Calculated properties

TiPdSi (Pnma), Mg substituting for Ti, 1 in 8 by SCAN+rVV10 → substitution energy 1.42 eV
monoclinic Ag₄Si (Cc), Al(Si) center, 1/6 substitution by PET-OMat-S (machine-learned potential) → substitution energy -0.20 eV
tetragonal Ti₃Mn₂ (P4/mmm), Re(Mn) center (site 1 of 2), 1/16 substitution by PBEsol → substitution energy -0.07 eV
hexagonal Hf₄C₂SbAs (P6̄m2), Ti(Hf) center (site 1 of 2), 1/16 substitution by SevenNet-0 (machine-learned potential) → substitution energy 0.17 eV